{"compound": "YZr₂N₃(011̄3) surface", "space_group": "P3̄m1, No. 164", "method": "DFT-r2SCAN", "work function [eV]": 2.43}
{"compound": "SrPdCu(101) surface", "space_group": "Pnma, No. 62", "method": "DFT-r2SCAN", "work function [eV]": 2.35}
{"compound": "arsenopyrite-type RuAsS(001) surface", "method": "DFT-r2SCAN", "work function [eV]": 5.00}
{"compound": "GeTe₂(011̄1) surface", "space_group": "P3̄m1, No. 164", "method": "r2SCAN+rVV10", "work function [eV]": 4.90}
{"compound": "Ni₃Cu₄Zn(101) surface", "space_group": "C2/m, No. 12", "method": "DFT-r2SCAN", "work function [eV]": 4.94}
{"compound": "Ca₆PtAg₅(100) surface", "space_group": "Cmmm, No. 65", "method": "DFT-r2SCAN", "work function [eV]": 2.77}
{"compound": "TiMoN₂(111) surface", "space_group": "Pmmn, No. 59", "method": "DFT-r2SCAN", "work function [eV]": 4.14}
{"compound": "ZrPt₈(301) surface", "space_group": "I4/mmm, No. 139", "method": "DFT-r2SCAN", "work function [eV]": 5.24}
{"compound": "NiSn(112̄3) surface", "space_group": "P6₃/mmc, No. 194", "system": "nonmagnetic calculation", "method": "DFT-r2SCAN", "work function [eV]": 4.51}
{"compound": "Ti₅Sn₃(010) surface", "space_group": "Pnma, No. 62", "method": "r2SCAN+rVV10", "work function [eV]": 4.68}
{"compound": "Sm₂FeIr₃(0001) surface", "space_group": "R3̄m, No. 166", "method": "DFT-r2SCAN", "work function [eV]": 2.66}
{"compound": "TiNbMo(010) surface", "space_group": "Fmm2, No. 42", "method": "DFT-r2SCAN", "work function [eV]": 4.64}
{"compound": "BiTeSe₄(111̄) surface", "space_group": "P2/m, No. 10", "method": "r2SCAN+D3", "work function [eV]": 5.11}
{"compound": "Ru₂Be₂Ga(210) surface", "space_group": "P4/mbm, No. 127", "method": "DFT-r2SCAN", "work function [eV]": 4.66}
{"compound": "Ca3Ag2Al7", "space_group": "R-3m", "system": "(11-26) surface", "method": "DFT-r2SCAN", "work function [eV]": 3.64}
{"compound": "Pd₅B(021) surface", "space_group": "P2₁/c, No. 14", "method": "DFT-r2SCAN", "work function [eV]": 4.57}
{"compound": "ZrGe₂(001) surface", "space_group": "Cmcm, No. 63", "method": "DFT-r2SCAN", "work function [eV]": 4.25}
{"compound": "SrPtSi₂(110) surface", "space_group": "Cmcm, No. 63", "method": "r2SCAN+rVV10", "work function [eV]": 2.73}
{"compound": "ScPtZn2", "space_group": "Pmmn", "system": "(001) surface", "method": "DFT-r2SCAN", "work function [eV]": 4.36}
{"compound": "HfNi₄As₂(210) surface", "space_group": "P4₂/mnm, No. 136", "system": "nonmagnetic calculation", "method": "DFT-r2SCAN", "work function [eV]": 4.35}
{"compound": "Y₃GeSe₂(105) surface", "space_group": "Immm, No. 71", "method": "r2SCAN+rVV10", "work function [eV]": 2.97}
{"compound": "Fe3AlC", "space_group": "R-3m", "system": "(01-12) surface", "method": "DFT-r2SCAN", "work function [eV]": 4.36}
{"compound": "Ti₆O₂N(112̄2) surface", "space_group": "P3̄1m, No. 162", "method": "DFT-r2SCAN", "work function [eV]": 3.39}
{"compound": "CeThN₂(101̄4) surface", "space_group": "R3̄m, No. 166", "method": "r2SCAN+rVV10", "work function [eV]": 2.27}